Al$_2$AsSb [R3m], +1% uniaxial strain along [11-20], other dimensions held by PET-MAD-S 1.6 (machine-learned potential) -> E(ε) − E(0) 0.886 meV atom⁻¹, uniaxial stress (+ tensile, − compressive) 1.050 GPa
CsZn₄P₃ (cesium zinc phosphide) [#123], -1.2% [001] uniaxial strain by MACE-MPA-0 (machine-learned potential) -> E(ε) − E(0) 0.363 meV atom⁻¹, uniaxial stress (+ tensile, − compressive) -0.433 GPa
Pd2Cl5F3 [Cm], -3.6% biaxial strain in the (001) plane by GGA-PBEsol -> E(ε) − E(0) 11.44 meV atom⁻¹, mean in-plane stress σ$_∥$ (positive = tensile) -2.860 GPa
CsNaPdH$_2$ [I4mm], -0.75% biaxial strain in the (001) plane by DFT-LDA -> E(ε) − E(0) 0.316 meV atom⁻¹, mean in-plane stress σ$_∥$ (positive = tensile) -0.340 GPa
Al$_2$Se$_5$ [C2/m], -1% uniaxial strain along [010] by SCAN+rVV10 -> E(ε) − E(0) 0.767 meV atom⁻¹, uniaxial stress (+ tensile, − compressive) -0.950 GPa
NbCo$_2$Cu [Fm$\bar{3}$m], +1.5% biaxial strain in the (001) plane, other dimensions held by PET-OMAD-S (machine-learned potential) -> E(ε) − E(0) 6.966 meV atom⁻¹, mean in-plane stress σ$_∥$ (positive = tensile) 5.965 GPa
delafossite silver aluminate [R$\bar{3}$m], +4.5% shear strain between [0001] and [11-20] by r2SCAN meta-GGA -> E(ε) − E(0) 1.217 meV atom⁻¹, shear stress σ$_s$ 0.794 GPa
rock-salt SrO [Fm-3m], +0.8% biaxial strain in the (001) plane by PET-OMat-S (machine-learned potential) -> E(ε) − E(0) 1.194 meV atom⁻¹, mean in-plane stress σ$_∥$ (positive = tensile) 1.335 GPa
RbInO$_2$ [R$\bar{3}$m], +1.5% uniaxial strain along [0001] by BEEF-vdW -> E(ε) − E(0) 1.429 meV atom⁻¹, uniaxial stress (+ tensile, − compressive) 2.057 GPa
Rb4AlGa3Si2Ge2 [Imm2], +2.4% uniaxial strain along [001], other dimensions held by PET-MAD-S 1.6+D3(BJ) (machine-learned potential) -> E(ε) − E(0) 5.273 meV atom⁻¹, uniaxial stress (+ tensile, − compressive) 2.340 GPa
Bi$_4$As$_2$Se$_3$ [P$\bar{3}$m1], -3% uniaxial strain along [1-100] by rVV10 -> E(ε) − E(0) 5.824 meV atom⁻¹, uniaxial stress (+ tensile, − compressive) -2.101 GPa
vacancy-ordered double perovskite rubidium hexachlorostannate [Fm$\bar{3}$m], +1% uniaxial strain along [001] by r²SCAN+D3(BJ) -> E(ε) − E(0) 0.150 meV atom⁻¹, uniaxial stress (+ tensile, − compressive) 0.178 GPa